First-principles data

We ran rev-vdW-DF2 on a neutral cadmium-site vacancy (V_Cd) in PbCdBr₄ in P2/m, No. 10 (24-site supercell, all Δμ = 0 relative to the elemental phases) and found that its formation energy is 3.8 eV. We ran rev-vdW-DF2 on a two-dimensional (2D) nanosheet of In₂AsBi in P4mm, No. 99 (3-layer) (remark: doubtful) and found that its work function is 4.4 eV. We ran LAK on a two-dimensional (2D) nanosheet of Bi₃SbSe₂Te₄ and found that its computed band gap is 1.2 eV. We ran PBE0@PBE on a sheet of PbSnO2 in P4mm (1 layer) and found that its computed smallest direct gap is 4.239 eV. When a sheet of PbSiCSn in Pmm2 (3 layers) is calculated with vdW-DF-cx, the density of states within about 0.2 eV of the Fermi level is 0.283 states/eV per atom. We ran PBEsol on a neutral interstitial hydrogen atom (Hᵢ) in B2 RuAl in Pm3̄m, No. 221 (Al-rich environment, 32 atoms per supercell) and found that its formation energy is 0.2 eV. When AlIn₂GaTe₃Se in Immm, No. 71 is calculated with SevenNet-l3i5 (machine-learned potential), the shear modulus (Hill average) is 18.85 GPa, the Young's modulus (Hill average) is 48.45 GPa, the highest zone-centre vibration of the computed cell is 235.1 cm⁻¹, the Poisson's ratio (Hill average) is 0.285, the longitudinal speed of sound in a polycrystal is 3.269 km/s and the transverse speed of sound in a polycrystal is 1.792 km/s. When Bi₂Cl₅F in I4/mmm, No. 139 is calculated with PBE, the computed band gap is 1.3 eV. When the (001) surface of KF in Fm-3m (21.2 Å film) is calculated with HSE06@PBE, the computed band gap is 7.2 eV. When bulk KF (rock salt, Fm-3m) is measured, the band gap is 10.8 eV (mostly low-temperature values). When the (010) surface of In3AlGaP5 in Cm (8.1 Å film) is calculated with HSE06@PBE, the computed smallest direct gap is 1.948 eV. We ran MACE-MPA-0 (machine-learned potential) on Pb₂GeSi₃C₆ in P31m, No. 157 and found that its transverse speed of sound in a polycrystal is 3.524 km/s and its elastic Debye temperature is 490.6 K. When a two-dimensional (2D) nanosheet of FeS in P4/nmm, No. 129 (3-layer) is calculated with rev-vdW-DF2 (remark: doubtful), the cleavage energy is 0.4 J/m2. When In₂ScGaO₆ in R3, No. 146 is calculated with LDA (remark: doubtful), the hole mass (harmonic mean over directions) is 1.905 m_e. We ran MACE-MPA-0 (machine-learned potential) on the (1 1 0) facet of GeSiO₄ in I4₁md, No. 109 (4.3 Å slab) and found that its surface energy is 0.9 J/m2. When the (1 1 0) facet of TiCoCuAl in P4mm, No. 99 (7.9 Å slab) is calculated with RPBE, the work function is 3.8 eV. When As substituting for O in alpha-NaFeO2 in R-3m (1 in 14) is calculated with HSE06 (remark: not the ground state), the net spin moment of the cell is 30 μB and the largest spin moment on one atom is 4.045 μB.